Calculated properties

## ZrGeSi4N8 [Pm], -2.4% biaxial strain in the (001) plane
PBE results
computed band gap E_g: 2.3 eV